Simulation summary

[HSE06] HfNiSi in R-3m, neutral Ni vacancy (7-fold site), 36-atom cell, from the pure elements (remark: doubtful: it includes the strain energy of another functional's geometry): defect formation energy = 1.6 eV
[r2SCAN] Al3In2PAs4 in I-4m2, neutral As(i), 30-atom cell, from the pure elements: defect formation energy = 3.0 eV
[PET-OMat-S+D3(BJ) (machine-learned potential)] Ga6In2Se7S in P3m1, neutral V(Se) (site 6 of 7), 48-atom cell, from the pure elements: defect formation energy = 2.8 eV
[PBEsol] InCu2Pt9 in P4/mmm, neutral Cu(Pt) (site 2 of 4), 24-atom cell, from the pure elements: defect formation energy = 0.1 eV
[SOGGA] Al3FeTi2 in P63/mmc, neutral V(Ti), 36-atom cell, from the pure elements (remark: doubtful: it includes the strain energy of another functional's geometry): defect formation energy = 2.8 eV
[r2SCAN] Al6BP7 in R3m, neutral V(Al) (site 2 of 6), 42-atom cell, from the pure elements: defect formation energy = 5.4 eV
[PBEsol] AlZnTi2 in P4/mmm, neutral Ti(Zn), 32-atom cell, from the pure elements: defect formation energy = 0.9 eV
[PET-OMAD-S (machine-learned potential)] Hf4AuZnC2 in P-6m2, neutral Hf vacancy (site 1 of 2), 32-atom cell, from the pure elements: defect formation energy = 4.8 eV
[vdW-DF-cx] Cd8Se7Te in Pm, neutral Se vacancy (site 2 of 5), 32-atom cell, from the pure elements (remark: doubtful: it includes the strain energy of another functional's geometry): defect formation energy = 2.9 eV
[r2SCAN] MoMgO4 in Cmcm, neutral O(i), 36-atom cell, from the pure elements: defect formation energy = 1.5 eV
[r2SCAN+D3(BJ)-ATM] Zn4Ag in I4/mmm, neutral V(Ag), 25-atom cell, Ag-rich: defect formation energy = 0.5 eV
[r2SCAN+rVV10] Al6AgNiTi4 in Imm2, neutral O(i), 24-atom cell, from the pure elements (remark: doubtful: it includes the strain energy of another functional's geometry): defect formation energy = -3.0 eV